DFT results

According to SevenNet-l3i5 (machine-learned potential), neutral Te_Se in Mg4S2SeTe [#156] (pure-element reservoirs, 32-atom supercell) has a defect formation energy of 0.97 eV.